Task: estimate the PET-MAD-S 1.6 (machine-learned potential) result for ordered Sc<sub>0.75</sub>In<sub>0.25</sub>N (Cmmm) (ε<sub>biax</sub> = +4.5% in the (001) plane).
Answer: atomic volume 12.5 Å³ per atom

Q: What does PET-OMat-S (machine-learned potential) give for Nb<sub>2</sub>AgC (P6<sub>3</sub>/mmc)?
A: The atomic volume is 15.5 Å³ per atom.